Calculated properties

Calculations on Cu3Au-type Ag3Au with PW91 yield an incompressibility of 98 GPa.

Calculations on ScHf2ZrN [#63] with GGA-PBEsol yield a heat of formation of -0.82 eV/atom.